{"compound": "cubic SrMgSi", "space_group": "F-43m", "method": "PBEsol", "highest Γ-point phonon frequency of the simulation cell [cm^-1]": 252.5, "energy relative to the composition-weighted average of Mg2Si and Sr2Si in their Fm-3m forms [meV/atom]": -26.01}
{"compound": "tetragonal PbS2", "space_group": "I4/mcm", "method": "r2SCAN", "highest Γ-point phonon frequency of the simulation cell [cm^-1]": 496.8}
{"compound": "orthorhombic B3P2N", "space_group": "Cmcm", "method": "r2SCAN+rVV10", "highest Γ-point phonon frequency of the simulation cell [cm^-1]": 1227}
{"compound": "monoclinic Cu2HgGeS3Te", "space_group": "Cm", "method": "r2SCAN", "highest Γ-point phonon frequency of the simulation cell [cm^-1]": 350.8}
{"compound": "rhombohedral ZnInPTe", "space_group": "R3m", "method": "r2SCAN", "highest Γ-point phonon frequency of the simulation cell [cm^-1]": 335.7}
{"compound": "rhombohedral MgSc2HfO6", "space_group": "R3", "method": "r2SCAN", "highest Γ-point phonon frequency of the simulation cell [cm^-1]": 676.5}
{"compound": "monoclinic AlGa2P2Sb", "space_group": "Cm", "method": "PET-OMAD-S (machine-learned potential)", "highest Γ-point phonon frequency of the simulation cell [cm^-1]": 420.1}
{"compound": "Sr4Sn4AsP3", "space_group": "Cm", "method": "PBEsol", "highest Γ-point phonon frequency of the simulation cell [cm^-1]": 341.8, "energy relative to the composition-weighted average of SrSnAs and SrSnP in their Cmcm forms [meV/atom]": 2.277}
{"compound": "monoclinic Hf2TiSe5S", "space_group": "Cm", "method": "rVV10", "highest Γ-point phonon frequency of the simulation cell [cm^-1]": 297.1}
{"compound": "MgCd5S6", "space_group": "Cm", "method": "HSE06", "highest Γ-point phonon frequency of the simulation cell [cm^-1]": 331.7, "energy relative to the composition-weighted average of CdS and MgS in their F-43m forms [meV/atom]": 0.624}
{"compound": "monoclinic P2S3", "space_group": "P2_1/c", "method": "r2SCAN+D3(BJ)", "highest Γ-point phonon frequency of the simulation cell [cm^-1]": 512.3}
{"compound": "monoclinic MgHgSeTe", "space_group": "Cm", "method": "SevenNet-l3i5 (machine-learned potential)", "highest Γ-point phonon frequency of the simulation cell [cm^-1]": 245.7}
{"compound": "monoclinic In2GaAlAs2P2", "space_group": "Cm", "method": "SOGGA11", "highest Γ-point phonon frequency of the simulation cell [cm^-1]": 401.9, "energy relative to the composition-weighted average of In2GaAlAs4 and In2GaAlP4 in their Cm forms [meV/atom]": 4.677}
{"compound": "wurtzite CdSe", "space_group": "P63mc", "method": "r2SCAN", "highest Γ-point phonon frequency of the simulation cell [cm^-1]": 190.9}
{"compound": "Pt4Se3S", "space_group": "I-42m", "method": "optB88-vdW", "highest Γ-point phonon frequency of the simulation cell [cm^-1]": 361.8, "energy relative to the composition-weighted average of PtS and PtSe in their P42/mmc forms [meV/atom]": 16.61}
{"compound": "monoclinic Y2O3", "space_group": "C2/m", "system": "on the lattice of Nd2O3", "method": "PET-OMat-S+D3(BJ) (machine-learned potential)", "highest Γ-point phonon frequency of the simulation cell [cm^-1]": 513.4}